First-principles data

At the LDA level, ScFeO3 [R-3c] shows a net spin moment of 0.69 μB/atom.